Relaxed structures from a DFT study of Cl substituting for Sc at the metastable form of the coincidence interface of Al3Sc(111) with N-terminated wurtzite AlN(000-1)

They can include metastable forms and reference structures, such as a clean host or a free molecule. Learned potentials proposed many of the starting structures, and made any amorphous part.

A periodic cell (Al133ClN52Sc26), relaxed in r2SCAN with the first 42 atoms held:
212
Lattice="11.5584 0 0 -5.7792 10.0099 0 0.3894 -1.8111 26.6901" pbc="T T T"
Al 9.42 2.101 21.526
N 1.853 -0.724 21.648
N 4.977 0.054 21.647
N 8.051 0.807 21.589
N -0.331 1.564 21.59
N 5.889 3.166 21.634
N -2.583 3.933 21.593
N 0.543 4.616 21.643
N 3.635 5.432 21.63
N -1.694 6.969 21.648
N 4.478 8.525 21.636
N 2.796 2.352 21.708
N 6.724 6.248 21.71
N 1.389 7.705 21.703
Al 0.049 -0.235 22.244
Al 3.196 0.533 22.243
Al 6.301 1.373 22.24
Al -1.216 5.163 22.246
Al 1.875 5.885 22.248
Al 4.902 6.737 22.244
Al -3.457 7.501 22.243
Al -0.384 8.271 22.239
Al 8.496 -0.977 22.255
Al 0.986 2.839 22.268
Al 4.128 3.683 22.251
Al 7.207 4.435 22.262
Al 2.168 -0.406 24.785
Al 5.074 -0.422 24.788
Al 5.026 4.549 24.825
Al 2.16 4.64 24.823
Al -2.169 7.077 24.792
Al 3.672 7.075 24.819
Al 8.001 -0.41 24.886
Al 10.89 -0.394 24.856
Al 6.504 2.029 24.861
Al 0.692 2.117 24.888
Sc 3.564 2.085 24.885
Al 7.94 4.536 24.891
Al -0.761 4.61 24.861
Sc 6.538 7.043 24.883
Sc 0.753 7.132 24.888
Sc 9.395 2.08 24.975
Al 3.226 2.214 0.539
Al 1.766 4.743 0.544
Al 4.663 4.707 0.527
Al 0.319 7.233 0.522
Al 6.095 7.202 0.542
Al -4 9.735 0.537
Al -1.124 9.727 0.537
Al 1.801 9.724 0.539
Al 4.68 9.732 0.519
Sc 0.358 2.244 0.58
Sc 6.116 2.185 0.573
Al 9.02 2.209 0.573
Al -1.119 4.744 0.579
Al 7.535 4.707 0.578
Sc -2.591 7.235 0.579
Sc 3.22 7.225 0.577
Sc 3.212 0.545 2.921
Al 6.105 0.54 2.918
Sc 9.003 0.536 2.915
Al 0.33 0.552 2.922
Al 4.658 3.045 2.929
Al 7.547 3.046 2.938
Al -1.117 3.055 2.939
Al 1.775 3.058 2.926
Sc 6.092 5.546 2.93
Al -2.575 5.555 2.945
Sc 0.326 5.563 2.925
Al 3.214 5.554 2.936
Al -4.019 8.049 2.921
Al 4.657 8.04 2.926
Al -1.128 8.054 2.925
Al 1.772 8.052 2.924
Al 1.757 1.377 5.29
Al 4.654 1.372 5.283
Al 7.547 1.369 5.281
Al 10.434 1.373 5.287
Al 0.321 3.895 5.297
Sc 3.211 3.878 5.31
Al 6.09 3.891 5.312
Sc 8.979 3.882 5.322
Al -1.132 6.375 5.314
Al 1.766 6.379 5.314
Al 4.653 6.375 5.331
Al 7.522 6.378 5.325
Al -2.587 8.865 5.288
Sc 0.316 8.871 5.278
Al 3.215 8.869 5.288
Sc 6.094 8.875 5.269
Al 1.768 -0.273 7.649
Al 4.575 -0.304 7.648
Al 7.514 -0.303 7.63
Al 10.442 -0.278 7.642
Sc 6.116 2.185 7.6
Sc 0.301 2.269 7.638
Al 3.217 2.142 7.68
Al 8.972 2.227 7.673
Al -1.159 4.728 7.704
Al 1.759 4.734 7.681
Sc -2.61 7.188 7.685
Al 0.272 7.219 7.683
Sc 3.186 7.242 7.7
Al 4.685 4.701 7.798
Al 7.475 4.731 7.785
Al 6.082 7.203 7.768
Al 5.96 0.284 9.832
Al 0.432 0.656 9.868
Sc 8.935 0.55 9.999
Al 4.646 2.597 10.014
Al 1.958 3.026 10.012
Al 7.553 3.033 10.046
Al 3.141 5.619 10.008
Al -1.276 8.052 10.014
Al 4.673 8.163 10.037
Al -1.158 3.068 10.087
Sc 0.298 5.502 10.084
Al -4.119 8.256 10.078
Al -2.679 5.545 10.163
Al 1.64 8.052 10.164
Cl 5.774 5.284 11.629
Sc 3.226 0.492 11.984
Sc 0.01 -0.429 12.307
Sc 6.404 1.434 12.263
Al 0.718 2.659 12.342
Sc 3.661 3.898 12.255
Al -3.055 7.477 12.328
Al 7.714 4.247 12.404
Al -1.245 4.962 12.417
Al 1.809 6.237 12.396
Al 4.439 6.952 12.44
Al -0.212 8.473 12.404
Al 9.451 2.082 12.458
Al 2.744 9.111 12.462
N 3.205 0.565 14.17
N -3.432 7.467 14.233
N 0.973 2.877 14.289
N 4.069 3.674 14.31
N 7.235 4.417 14.287
N -1.219 5.168 14.35
N 1.847 5.98 14.338
N 4.95 6.749 14.311
N -0.346 8.244 14.329
N 8.511 -0.946 14.425
N 0.095 -0.23 14.401
N 6.33 1.38 14.371
N 9.439 2.073 14.419
Al 1.905 -0.726 14.799
Al 4.976 0.068 14.787
Al 2.759 2.338 14.8
Al 5.858 3.174 14.842
Al 0.553 4.668 14.849
Al 6.754 6.218 14.786
Al 8.085 0.841 14.929
Al -0.344 1.57 14.88
Al -2.553 3.881 14.881
Al 3.627 5.466 14.874
Al -1.66 6.961 14.852
Al 1.412 7.764 14.894
Al 4.516 8.531 14.901
N 1.897 -0.733 16.719
N 4.967 0.052 16.719
N 2.763 2.343 16.715
N 5.863 3.162 16.748
N 6.755 6.226 16.706
N 8.091 0.833 16.843
N -0.348 1.593 16.809
N -2.575 3.897 16.805
N 0.548 4.66 16.757
N 3.637 5.447 16.769
N -1.691 6.977 16.751
N 1.407 7.745 16.784
N 4.524 8.512 16.791
Al 8.522 -0.995 17.308
Al 0.109 -0.231 17.264
Al 3.204 0.558 17.285
Al 6.28 1.352 17.266
Al 9.433 2.107 17.346
Al 1.009 2.872 17.29
Al 4.08 3.642 17.279
Al 7.188 4.442 17.282
Al -1.224 5.191 17.287
Al 1.859 5.954 17.311
Al 4.983 6.72 17.3
Al -3.466 7.487 17.286
Al -0.368 8.274 17.293
N 8.506 -1.012 19.204
N 0.101 -0.242 19.173
N 3.192 0.561 19.195
N 6.269 1.347 19.174
N 1.024 2.867 19.19
N 4.087 3.64 19.189
N 7.18 4.456 19.185
N -1.221 5.203 19.185
N 1.859 5.943 19.209
N 4.974 6.72 19.202
N -3.473 7.485 19.197
N -0.364 8.271 19.202
N 9.426 2.106 19.338
Al 1.87 -0.733 19.744
Al 4.962 0.052 19.745
Al 8.001 0.754 19.677
Al -0.251 1.55 19.682
Al 5.864 3.151 19.738
Al -2.603 4.007 19.686
Al 3.64 5.434 19.738
Al -1.689 6.988 19.744
Al 4.514 8.513 19.739
Al 2.788 2.357 19.775
Al 0.546 4.65 19.751
Al 6.735 6.238 19.779
Al 1.398 7.719 19.772

A periodic cell (Al133ClN52Sc26), relaxed in r2SCAN with the first 42 atoms held:
212
Lattice="11.5584 0 0 -5.7792 10.0099 0 0.3894 -1.8111 26.6901" pbc="T T T"
Al 9.42 2.101 21.526
N 1.853 -0.724 21.648
N 4.977 0.054 21.647
N 8.051 0.807 21.589
N -0.331 1.564 21.59
N 5.889 3.166 21.634
N -2.583 3.933 21.593
N 0.543 4.616 21.643
N 3.635 5.432 21.63
N -1.694 6.969 21.648
N 4.478 8.525 21.636
N 2.796 2.352 21.708
N 6.724 6.248 21.71
N 1.389 7.705 21.703
Al 0.049 -0.235 22.244
Al 3.196 0.533 22.243
Al 6.301 1.373 22.24
Al -1.216 5.163 22.246
Al 1.875 5.885 22.248
Al 4.902 6.737 22.244
Al -3.457 7.501 22.243
Al -0.384 8.271 22.239
Al 8.496 -0.977 22.255
Al 0.986 2.839 22.268
Al 4.128 3.683 22.251
Al 7.207 4.435 22.262
Al 2.168 -0.406 24.785
Al 5.074 -0.422 24.788
Al 5.026 4.549 24.825
Al 2.16 4.64 24.823
Al -2.169 7.077 24.792
Al 3.672 7.075 24.819
Al 8.001 -0.41 24.886
Al 10.89 -0.394 24.856
Al 6.504 2.029 24.861
Al 0.692 2.117 24.888
Sc 3.564 2.085 24.885
Al 7.94 4.536 24.891
Al -0.761 4.61 24.861
Sc 6.538 7.043 24.883
Sc 0.753 7.132 24.888
Sc 9.395 2.08 24.975
Al 3.233 2.222 0.54
Al 4.67 4.716 0.525
Al 1.772 4.754 0.548
Al 0.328 7.24 0.528
Al 6.104 7.212 0.541
Al -3.991 9.744 0.538
Al -1.117 9.735 0.539
Al 1.809 9.732 0.541
Al 4.689 9.741 0.521
Sc 6.126 2.194 0.576
Al 9.03 2.219 0.575
Sc 0.365 2.252 0.58
Al 7.545 4.716 0.576
Al -1.109 4.753 0.582
Sc -2.584 7.244 0.579
Sc 3.231 7.235 0.58
Al 0.346 0.569 2.93
Sc 3.228 0.562 2.921
Al 6.122 0.556 2.921
Sc 9.02 0.553 2.919
Al -1.098 3.071 2.944
Al 1.788 3.074 2.926
Al 4.671 3.059 2.922
Al 7.567 3.061 2.936
Al -2.554 5.574 2.945
Sc 0.342 5.578 2.938
Al 3.223 5.573 2.935
Sc 6.105 5.562 2.923
Al -4.002 8.069 2.925
Al -1.111 8.07 2.929
Al 1.788 8.066 2.93
Al 4.673 8.062 2.931
Al 1.78 1.406 5.3
Al 4.68 1.397 5.284
Al 7.572 1.391 5.278
Al 10.455 1.399 5.304
Al 0.346 3.916 5.324
Sc 3.229 3.899 5.294
Al 6.114 3.908 5.283
Sc 9.009 3.906 5.317
Al -1.099 6.402 5.327
Al 1.784 6.403 5.337
Al 4.667 6.398 5.317
Al 7.552 6.406 5.303
Al -2.554 8.896 5.291
Sc 0.34 8.896 5.281
Al 3.228 8.893 5.3
Sc 6.114 8.905 5.289
Al 7.551 -0.269 7.638
Sc 6.173 2.251 7.595
Al 4.627 -0.253 7.656
Al 1.817 -0.217 7.669
Al 10.461 -0.244 7.668
Al 3.251 2.202 7.699
Sc 0.339 2.272 7.665
Al 9.034 2.267 7.69
Al 4.678 4.725 7.673
Al 7.56 4.765 7.683
Sc -2.585 7.243 7.668
Sc 3.232 7.25 7.724
Al 6.116 7.282 7.696
Al -1.068 4.782 7.762
Al 1.766 4.759 7.769
Al 0.31 7.222 7.763
Al 6.009 0.406 9.84
Al 0.43 0.649 9.932
Sc 8.971 0.594 10.017
Al 4.733 2.815 9.967
Al 3.283 5.485 10.034
Al -2.591 5.584 10.005
Al -1.244 8.143 10.047
Al -4.018 8.325 10.039
Al -1.063 3.146 10.095
Al 1.97 3.058 10.063
Al 7.681 3.113 10.085
Sc 6.124 5.621 10.085
Al 1.657 8.094 10.073
Al 4.617 8.148 10.092
Cl 0.288 5.597 11.538
Sc 3.259 0.493 11.95
Sc 0.082 -0.623 12.314
Sc 6.402 1.567 12.303
Al 0.746 2.376 12.313
Sc 3.816 3.83 12.308
Al -3.395 7.156 12.299
Al 9.383 2.199 12.412
Al -1.667 4.906 12.449
Al 4.874 6.564 12.426
Al -0.064 8.702 12.351
Al 2.774 9.053 12.423
Al 7.211 4.473 12.466
Al 2.204 6.344 12.453
N 3.189 0.543 14.162
N 0.942 2.836 14.23
N -3.465 7.455 14.243
N -0.342 8.246 14.242
N -1.265 5.146 14.314
N 1.859 5.968 14.31
N 8.528 -0.966 14.39
N 0.079 -0.254 14.386
N 6.327 1.375 14.396
N 9.413 2.079 14.371
N 4.048 3.641 14.376
N 7.167 4.418 14.407
N 4.979 6.723 14.372
Al 1.898 -0.74 14.805
Al 4.966 0.06 14.768
Al 2.728 2.309 14.799
Al 0.527 4.647 14.789
Al -1.672 6.968 14.793
Al 8.085 0.822 14.909
Al -0.378 1.549 14.863
Al 5.825 3.151 14.9
Al 8.954 3.868 14.89
Al 3.63 5.443 14.887
Al 6.751 6.22 14.875
Al 1.402 7.756 14.863
Al 4.51 8.5 14.907
N 1.885 -0.741 16.722
N 4.955 0.037 16.707
N 2.737 2.326 16.714
N 0.537 4.649 16.711
N -1.692 6.974 16.714
N 8.089 0.819 16.828
N -0.368 1.582 16.791
N 5.845 3.14 16.792
N -2.587 3.883 16.81
N 3.626 5.44 16.781
N 6.753 6.225 16.77
N 1.396 7.739 16.757
N 4.514 8.502 16.795
Al 8.513 -1.005 17.304
Al 0.098 -0.238 17.264
Al 3.194 0.548 17.283
Al 6.274 1.331 17.266
Al 9.422 2.095 17.349
Al 0.988 2.865 17.278
Al 4.058 3.628 17.285
Al 7.177 4.428 17.297
Al -1.231 5.186 17.264
Al 1.845 5.944 17.295
Al 4.971 6.713 17.317
Al -3.46 7.485 17.296
Al -0.376 8.263 17.282
N 8.498 -1.019 19.2
N 0.096 -0.245 19.172
N 3.189 0.557 19.194
N 6.267 1.333 19.174
N 1.011 2.865 19.181
N 4.074 3.634 19.194
N 7.176 4.447 19.197
N -1.225 5.2 19.17
N 1.847 5.938 19.198
N 4.965 6.717 19.214
N -3.468 7.484 19.203
N -0.368 8.264 19.194
N 9.421 2.098 19.337
Al 1.868 -0.736 19.745
Al 4.958 0.045 19.745
Al 7.996 0.746 19.68
Al -0.256 1.546 19.683
Al 5.857 3.143 19.735
Al -2.605 4.004 19.684
Al 0.538 4.647 19.749
Al 3.63 5.429 19.737
Al -1.689 6.983 19.746
Al 4.508 8.509 19.741
Al 2.779 2.353 19.774
Al 6.732 6.234 19.777
Al 1.392 7.713 19.771

A slab (Al133ClN52Sc26, net moment 6.4 μB), relaxed in r2SCAN with the first 42 atoms held:
212
Lattice="11.5584 0 0 -5.7792 10.0099 0 0 0 37.69" pbc="T T F"
N 8.051 0.807 13.53
N -0.331 1.564 13.531
Al 9.42 2.101 13.467
N 8.975 3.933 13.534
N 4.977 0.054 13.588
N 2.796 2.352 13.649
N 5.889 3.166 13.575
N 0.543 4.616 13.584
N 3.635 5.432 13.571
N -1.694 6.969 13.589
N 1.389 7.705 13.645
N 4.478 8.525 13.577
N -3.926 9.286 13.589
N 6.724 6.248 13.651
Al 3.196 0.533 14.184
Al 6.301 1.373 14.181
Al 0.986 2.839 14.209
Al 4.128 3.683 14.192
Al 7.207 4.435 14.203
Al -1.216 5.163 14.187
Al 1.875 5.885 14.189
Al 4.902 6.737 14.185
Al -3.457 7.501 14.184
Al -0.384 8.271 14.18
Al 2.717 9.033 14.196
Al 5.828 9.775 14.185
Al -2.169 7.077 16.733
Al -3.611 9.604 16.727
Al -0.705 9.588 16.729
Al 6.504 2.029 16.802
Al 0.692 2.117 16.83
Sc 3.564 2.085 16.826
Al 5.026 4.549 16.766
Al 7.94 4.536 16.832
Al -0.761 4.61 16.803
Al 2.16 4.64 16.764
Sc 6.538 7.043 16.824
Sc 0.753 7.132 16.829
Al 3.672 7.075 16.76
Al 2.222 9.6 16.828
Al 5.111 9.616 16.797
Sc 9.395 2.08 16.916
N 3.198 0.56 6.544
N 4.082 3.641 6.536
N 1.85 5.936 6.542
N 4.966 6.725 6.503
N -3.475 7.491 6.544
N -0.37 8.258 6.522
N 6.309 1.321 6.555
N 0.955 2.855 6.588
N 7.195 4.409 6.556
N -1.256 5.18 6.568
N 2.744 9.026 6.562
N 5.853 9.804 6.616
Al 5.028 0.025 6.837
N 9.419 2.099 6.816
Al -1.643 6.962 6.844
Al 4.574 8.498 6.846
Al 8.045 0.842 6.875
Al -0.338 1.571 6.86
Al 2.69 2.372 6.865
Al 5.875 3.063 6.859
Al 9.018 3.919 6.877
Al 0.476 4.613 6.851
Al 3.678 5.483 6.855
Al 6.686 6.226 6.853
Al 1.351 7.754 6.861
Al -3.971 9.305 6.879
N 4.939 0.047 8.812
Al 9.411 2.092 8.835
N 2.8 2.338 8.799
N 5.853 3.175 8.799
N 0.548 4.693 8.817
N 3.615 5.411 8.801
N 6.764 6.224 8.795
N -1.724 6.995 8.816
N 1.423 7.724 8.799
N 4.481 8.504 8.818
N -3.885 9.273 8.816
N 8.062 0.767 8.891
N 8.934 3.926 8.89
N -0.349 1.591 8.967
Al 6.277 1.336 9.184
Al 1 2.884 9.189
Al -1.244 5.201 9.196
Al 4.958 6.719 9.204
Al -0.377 8.264 9.207
Al 5.851 9.776 9.174
Al 3.201 0.551 9.296
Al 4.083 3.639 9.289
Al 7.176 4.443 9.291
Al 1.857 5.945 9.292
Al -3.466 7.489 9.296
Al 2.737 8.997 9.297
N 3.185 0.56 11.219
N 6.267 1.353 11.15
N 1.028 2.88 11.164
N 4.086 3.642 11.205
N 7.166 4.452 11.203
N -1.224 5.199 11.16
N 1.862 5.949 11.211
N 4.965 6.714 11.171
N -3.478 7.484 11.22
N -0.36 8.263 11.181
N 2.72 8.991 11.211
N 5.866 9.748 11.152
Al 8.031 0.789 11.545
Al -0.316 1.567 11.463
N 9.407 2.105 11.456
Al 4.972 0.05 11.641
Al 8.967 3.957 11.552
Al 0.535 4.645 11.645
Al -1.686 6.974 11.644
Al 4.514 8.511 11.639
Al 2.767 2.358 11.68
Al 5.866 3.14 11.658
Al 3.639 5.438 11.653
Al 6.726 6.233 11.682
Al 1.393 7.724 11.68
Al -3.934 9.283 11.657
Sc 0.756 0.441 19.227
Al 3.627 0.399 19.17
Sc 6.517 0.378 19.223
Al 9.42 0.395 19.204
Al -0.712 2.943 19.204
Al 2.159 2.944 19.172
Al 5.07 2.905 19.154
Al 7.925 2.907 19.204
Sc -2.196 5.43 19.225
Al 0.717 5.419 19.152
Sc 3.619 5.42 19.225
Al 6.494 5.393 19.174
Al -3.597 7.936 19.172
Al -0.732 7.923 19.171
Al 2.206 7.921 19.173
Al 5.073 7.934 19.152
Sc 0.731 3.761 21.546
Al -0.703 1.248 21.571
Al 5.067 1.238 21.561
Al 7.952 1.239 21.57
Al 2.179 1.253 21.562
Sc 6.5 3.744 21.553
Al -2.165 3.759 21.57
Al 3.618 3.754 21.56
Al 5.065 6.249 21.561
Al -3.609 6.253 21.561
Al -0.72 6.258 21.559
Al 2.182 6.255 21.56
Al -5.042 8.761 21.561
Sc -2.159 8.757 21.553
Al 0.732 8.752 21.563
Sc 3.63 8.751 21.552
Al 0.732 2.079 23.923
Sc 3.622 2.079 23.93
Al 6.513 2.072 23.929
Sc 9.404 2.084 23.935
Al -0.715 4.588 23.922
Al 2.178 4.587 23.909
Al 5.068 4.578 23.914
Al 7.953 4.582 23.923
Al -2.158 7.092 23.929
Sc 0.729 7.091 23.935
Al 3.622 7.085 23.913
Sc 6.513 7.086 23.931
Al -3.597 9.59 23.933
Al -0.715 9.587 23.936
Al 2.175 9.592 23.931
Al 5.067 9.591 23.93
Sc 0.721 0.423 26.299
Al 3.633 0.405 26.325
Sc 6.521 0.391 26.29
Al 9.394 0.429 26.316
Al -0.728 2.916 26.295
Al 2.18 2.908 26.273
Al 5.082 2.895 26.291
Al 7.961 2.901 26.31
Sc -2.16 5.416 26.266
Al 0.725 5.434 26.276
Sc 3.633 5.408 26.258
Al 6.526 5.419 26.292
Al -3.587 7.937 26.316
Al -0.719 7.928 26.341
Al 2.164 7.907 26.303
Al 5.076 7.923 26.28
Al 3.664 3.747 28.643
Sc 6.518 3.746 28.647
Sc 0.748 3.773 28.566
Al 2.255 6.216 28.61
Al 5.064 6.245 28.646
Al -3.597 6.28 28.639
Sc 3.631 8.743 28.609
Al 5.129 1.212 28.683
Al 2.161 1.266 28.671
Al 9.387 3.694 28.724
Al -0.746 6.24 28.693
Al -5.06 8.793 28.662
Al 7.987 1.241 28.764
Al 10.81 1.263 28.807
Al 0.724 8.728 28.805
Sc -2.201 8.793 28.804
Al 0.853 6.809 30.847
Al 8.164 4.805 30.918
Sc 3.732 2.021 30.967
Al 0.839 2.208 30.993
Al 2.314 4.505 31.035
Al -0.726 4.569 31.014
Al 5.034 4.673 31.039
Al 3.637 6.999 30.972
Sc 6.518 7.166 30.977
Al 4.965 9.655 31.125
Al -3.885 9.789 31.141
Cl 9.637 0.659 32.693

A slab (Al133N52Sc27, net moment 6 μB), relaxed in r2SCAN with the first 42 atoms held:
212
Lattice="11.5584 0 0 -5.7792 10.0099 0 0 0 37.69" pbc="T T F"
N 8.051 0.807 13.53
N -0.331 1.564 13.531
Al 9.42 2.101 13.467
N 8.975 3.933 13.534
N 4.977 0.054 13.588
N 2.796 2.352 13.649
N 5.889 3.166 13.575
N 0.543 4.616 13.584
N 3.635 5.432 13.571
N -1.694 6.969 13.589
N 1.389 7.705 13.645
N 4.478 8.525 13.577
N -3.926 9.286 13.589
N 6.724 6.248 13.651
Al 3.196 0.533 14.184
Al 6.301 1.373 14.181
Al 0.986 2.839 14.209
Al 4.128 3.683 14.192
Al 7.207 4.435 14.203
Al -1.216 5.163 14.187
Al 1.875 5.885 14.189
Al 4.902 6.737 14.185
Al -3.457 7.501 14.184
Al -0.384 8.271 14.18
Al 2.717 9.033 14.196
Al 5.828 9.775 14.185
Al -2.169 7.077 16.733
Al -3.611 9.604 16.727
Al -0.705 9.588 16.729
Al 6.504 2.029 16.802
Al 0.692 2.117 16.83
Sc 3.564 2.085 16.826
Al 5.026 4.549 16.766
Al 7.94 4.536 16.832
Al -0.761 4.61 16.803
Al 2.16 4.64 16.764
Sc 6.538 7.043 16.824
Sc 0.753 7.132 16.829
Al 3.672 7.075 16.76
Al 2.222 9.6 16.828
Al 5.111 9.616 16.797
Sc 9.395 2.08 16.916
N 3.197 0.56 6.543
N 4.081 3.641 6.535
N 1.849 5.937 6.542
N 4.964 6.726 6.502
N -3.476 7.491 6.544
N -0.372 8.258 6.521
N 6.308 1.322 6.555
N 0.954 2.856 6.594
N 7.194 4.409 6.556
N -1.257 5.18 6.567
N 2.742 9.027 6.561
N 5.851 9.805 6.62
Al 5.026 0.025 6.837
N 9.418 2.099 6.816
Al -1.645 6.962 6.844
Al 4.572 8.498 6.847
Al 8.044 0.843 6.875
Al -0.34 1.572 6.862
Al 2.689 2.373 6.865
Al 5.874 3.063 6.859
Al 9.016 3.919 6.877
Al 0.475 4.614 6.851
Al 3.677 5.483 6.855
Al 6.684 6.227 6.853
Al 1.35 7.754 6.86
Al -3.972 9.305 6.88
N 4.938 0.047 8.812
Al 9.408 2.093 8.836
N 2.8 2.338 8.8
N 5.852 3.176 8.799
N 0.547 4.695 8.817
N 3.613 5.412 8.801
N 6.762 6.225 8.795
N -1.725 6.995 8.816
N 1.421 7.725 8.798
N 4.479 8.503 8.818
N -3.885 9.273 8.817
N 8.06 0.767 8.89
N 8.932 3.927 8.89
N -0.351 1.591 8.969
Al 6.275 1.336 9.184
Al 0.999 2.885 9.185
Al -1.246 5.202 9.197
Al 4.957 6.719 9.205
Al -0.378 8.264 9.207
Al 5.85 9.776 9.172
Al 3.201 0.551 9.297
Al 4.082 3.639 9.289
Al 7.175 4.444 9.291
Al 1.856 5.946 9.293
Al -3.468 7.489 9.296
Al 2.735 8.997 9.297
N 6.266 1.353 11.15
N 3.184 0.56 11.219
N 1.027 2.88 11.163
N 4.085 3.642 11.205
N 7.164 4.453 11.204
N -1.225 5.2 11.16
N 1.861 5.949 11.211
N 4.963 6.714 11.171
N -3.479 7.484 11.22
N -0.361 8.263 11.181
N 2.719 8.991 11.211
N 5.865 9.748 11.152
Al 8.03 0.789 11.545
Al -0.317 1.567 11.458
N 9.405 2.106 11.456
Al 4.971 0.05 11.641
Al 8.965 3.958 11.553
Al 0.534 4.645 11.644
Al -1.688 6.975 11.644
Al 4.513 8.511 11.639
Al 2.765 2.359 11.68
Al 5.865 3.14 11.658
Al 3.638 5.439 11.653
Al 6.724 6.234 11.682
Al 1.392 7.724 11.68
Al -3.935 9.283 11.657
Sc 0.758 0.44 19.226
Al 3.628 0.398 19.171
Sc 6.517 0.378 19.222
Al 9.422 0.395 19.203
Al -0.711 2.943 19.204
Al 2.159 2.944 19.173
Al 5.071 2.905 19.156
Al 7.926 2.908 19.205
Sc -2.197 5.43 19.224
Al 0.717 5.419 19.152
Sc 3.62 5.419 19.227
Al 6.493 5.392 19.175
Al -3.598 7.936 19.173
Al -0.731 7.922 19.171
Al 2.207 7.92 19.172
Al 5.074 7.932 19.153
Sc 0.733 3.762 21.545
Sc 3.632 8.749 21.549
Al -0.701 1.249 21.566
Al 5.066 1.24 21.56
Al 7.953 1.239 21.566
Al 2.18 1.253 21.565
Sc 6.502 3.745 21.558
Al -2.164 3.76 21.567
Al 3.619 3.755 21.567
Al 5.066 6.247 21.566
Al -3.609 6.254 21.564
Al -0.72 6.257 21.556
Al 2.184 6.252 21.56
Al -5.039 8.76 21.563
Sc -2.158 8.756 21.554
Al 0.734 8.751 21.56
Al 0.734 2.077 23.916
Sc 3.631 2.077 23.942
Al 6.512 2.081 23.928
Sc 9.4 2.086 23.928
Al -0.714 4.589 23.921
Al 2.183 4.588 23.916
Al 5.07 4.578 23.931
Al 7.953 4.583 23.93
Al -2.158 7.087 23.928
Sc 0.728 7.087 23.925
Al 3.627 7.077 23.915
Sc 6.516 7.083 23.94
Al -3.594 9.589 23.932
Al -0.717 9.581 23.931
Al 2.178 9.587 23.917
Al 5.074 9.589 23.918
Sc 0.734 0.415 26.291
Al 3.638 0.399 26.34
Sc 6.51 0.402 26.254
Al 9.396 0.431 26.279
Al -0.717 2.912 26.275
Al 2.19 2.903 26.274
Al 5.09 2.906 26.323
Al 7.95 2.922 26.315
Sc -2.161 5.419 26.273
Al 0.723 5.432 26.282
Sc 3.627 5.412 26.293
Al 6.517 5.411 26.321
Al -3.579 7.935 26.32
Al -0.721 7.92 26.325
Al 2.16 7.911 26.277
Al 5.081 7.92 26.28
Sc 0.758 3.727 28.535
Al 8.015 1.275 28.634
Al -3.612 6.296 28.65
Sc 3.623 8.765 28.552
Al 2.161 1.23 28.688
Al -0.734 1.276 28.733
Al 3.646 3.738 28.676
Al 9.421 3.701 28.733
Sc 6.519 3.75 28.74
Al -0.725 6.205 28.717
Al 2.225 6.22 28.673
Al 5.049 6.248 28.695
Al 0.738 8.648 28.657
Al -5.054 8.8 28.71
Al 5.2 1.168 28.769
Sc -2.166 8.77 28.818
Al 8.3 4.894 30.924
Sc 3.658 2.049 30.978
Al 0.714 2.145 31
Al 0.843 6.902 31.008
Al 3.573 7.109 31.044
Sc 6.526 7.118 31.032
Sc 1.986 9.635 31.006
Al 5.006 9.653 31.005
Al 2.188 4.503 31.07
Al -0.622 4.601 31.054
Al 4.908 4.721 31.09
Al -3.856 9.768 31.157
